Calculated properties

DFT-HSE06 predicts that the Co_Y defect in bixbyite yttrium oxide (charge +2, spin 3, on the Y site with 6 O at a mean 2.28 Å, about C1 symmetry, nucleus: O with 1 Co at 1.84 Å and 3 Y at 2.45 to 2.64 Å, 1.84 Å from the atom with the most spin) (remark: a lower, rearranged state exists) has a Np↑ − Np↓ in the atom's PAW sphere of 0.414 electrons.
DFT-HSE06 gives B on Mg's site next to F on O's site in MgO (Fm-3m) (charge -1, spin 1/2, about Cs symmetry, nucleus: O with 5 Mg at 1.95 to 2.05 Å, 2.82 Å from the atom with the most spin) a Np↑ − Np↓ in the atom's PAW sphere of 0.025 electrons.
DFT-HSE06 predicts that Ru on Zr's site in monoclinic ZrO2 (P21/c) (charge +1, spin 3/2, about C1 symmetry, nucleus: O with 1 Ru at 1.91 Å and 2 Zr at 2.26 to 2.27 Å, 1.91 Å from the atom with the most spin) has a Np↑ − Np↓ in the atom's PAW sphere of 0.166 electrons.
DFT-HSE06 gives the (H_i–La_Zr) defect complex in HZO (HfZrO4) (Pc) (polar orthorhombic phase, Hf and Zr in alternate (001) planes, charge +1, spin 1/2, about C1 symmetry, nucleus: O with 1 O at 2.07 Å, 1 Hf at 2.08 Å, 1 Zr at 2.12 Å and 1 La at 2.31 Å, with the most spin) (remark: a lower, rearranged state exists) a Np↑ − Np↓ in the atom's PAW sphere of 0.454 electrons.